## gaseous LaCl2(NiPr2), name: dichloro(diisopropylamido)lanthanum
ωB97M-V//ωB97X-D3(BJ) results
proportion of La 5d character in the extra electron's orbital in the optimised anion structure: 47 %
proportion of La 6s character in the extra electron's orbital in the optimised anion structure: 39 %
fraction of the excess-electron orbital not spanned by the occupied free-atom shells at the anion equilibrium geometry: 12 %
root-mean-square (RMS) radius of the orbital occupied by the extra electron in the geometry-optimized anion: 2.5 Å